[PBEsol] monoclinic Be2F8LiNa3 (space group #15): clamped-ion dielectric permittivity ε(∞) = 1.90, minimum optical phonon frequency at q = 0 = 51 cm⁻¹, highest Γ-point phonon frequency including LO–TO splitting = 942 cm⁻¹
[r2SCAN] cubic magnesium phosphide (space group #224): high-frequency dielectric constant ε∞ (r2SCAN) = 6.95
[HSE06] rhombohedral Cu4P10Sn (space group #160): net magnetization = 0.00 μB per atom
[r2SCAN] P2O5 (space group P41212), (100) surface: surface energy γ = 0.37 J/m^2
[r2SCAN] IrV2O6 (space group P42/mnm): K0 = 257 GPa
[HSE06] tetragonal As2MgO6 (space group #136): computed smallest direct band-gap energy Eg,dir = 2.86 eV, theoretical density = 5.36 g/cm3
[r²SCAN+rVV10] Li2HgSiSe4 (space group I-4): theoretical density = 4.84 g/cm3, ΔE vs. competing phases = -7 meV/atom, cohesive energy (E_coh) = 3.27 eV per atom
[r2SCAN] tetragonal DyFeSi3 (space group #107): rigidity modulus = 74 GPa, E = 186 GPa
[r2SCAN] rhombohedral IrLa2Te (space group #166): rigidity modulus = 30 GPa, E = 78 GPa
[r2SCAN] cubic technetium carbide (space group #221): net magnetization = 0.00 μB per atom
[r2SCAN] hexagonal CCr2MoN2 (space group #194): rigidity modulus = 169 GPa, E = 420 GPa
[a thermal average over PBEsol's bands (fitted to HSE06's, with spin-orbit coupling)] 1T-PtS2 (space group P-3m1), carriers: electrons: HSE06 conductivity effective mass of electrons = 0.380 m₀
[anisotropic Eliashberg theory in PBEsol] ZrNb13N (space group P4/mmm): anisotropic Eliashberg Tc = 13.8 K
[DD-r²SCANH with spin-orbit coupling] monoclinic LaO4Y (space group #8): offset of the lowest direct gap above the band gap computed with DD-r²SCANH = 0.04 eV
[PBEsol] ScTiRu2 (space group P4/mmm), (102) surface: surface energy γ = 2.47 J/m^2
[r2SCAN] orthorhombic O13Pt4Y4 (space group #44), temperature: 300, grain: 50: lattice thermal conductivity along the most conductive direction at room temperature (BTE, r2SCAN) = 13.26 W/(m·K), isotope-pure κph at room temperature, averaged over directions (BTE, r2SCAN) = 12.90 W/(m·K), four-phonon (4ph) share of scattering among the phonons responsible for heat transport at room temperature from the Peierls–Boltzmann equation in r2SCAN = 4.0 %, thermal-conductivity-weighted median phonon mean free path at room temperature from r2SCAN BTE calculations = 165.8 nm, r2SCAN-BTE κl ∥ a at room temperature = 13.26 W/(m·K), lattice thermal conductivity along the b axis at room temperature (BTE, r2SCAN) = 12.52 W/(m·K)
[r2SCAN] tetragonal sodium lutetium fluoride (space group #125): K0 = 75 GPa
[r2SCAN] tetragonal MgNNa4 (space group #129), (103) facet: vacuum work function = 2.70 eV
[r²SCAN+DMFT at 600 K with no U on the anions] monoclinic La5O12V2 (space group #5): E(α = 5 μm⁻¹) in DMFT (insulator) = 3.2 eV, α_sol (200 nm film, DMFT) = 13 %, optical absorption coefficient α at λ = 633 nm (DMFT) = 0.1 per μm, DMFT-calculated reflectivity R at λ = 633 nm = 15 %
[r2SCAN] cubic Fe4Mn7V5 (space group #215): net magnetization = 1.39 μB per atom
[r²SCAN+rVV10] tetragonal AcKS2 (space group #141), (001) facet: surface energy γ = 0.57 J/m^2
[r2SCAN] cubic Os2Pr (space group #227): E_f = -0.04 eV per atom
[r²SCAN+U] tetragonal O4TaV (space group #77): net magnetization = 0.00 μB per atom
[r2SCAN] orthorhombic CuHfRbS3 (space group #63), temperature: 300: lattice thermal conductivity κL in the c direction at room temperature from the phonon BTE with the r2SCAN functional = 3.22 W/(m·K)